DFT results

Formula	Case	Functional	Remark	log10 of the rate constant in s⁻¹ for reaction from the adsorbed state at 25 °C	log10 of the rate constant in s⁻¹ for reaction from the adsorbed state at 250 °C	log10 of the rate constant in s⁻¹ for reaction from the adsorbed state at 600 °C
(2×1)-reconstructed Si(100) surface with each dimer atom capped by a single H	etch step (*Si)2(*SiH)SnF + HF(g) + H2O(g) → (*Si)2SnF2 + *SiH2 + H2O(g) (HF breaking the Sn-Si dimer bond, with H2O as the proton's relay; Sn in place of the reacting Si atom), 1.18 nm² cell	transition-state theory on rev-vdW-DF2//r2SCAN+rVV10	r2SCAN+rVV10 missed its lab check on barriers	-7.1	1.1	5.5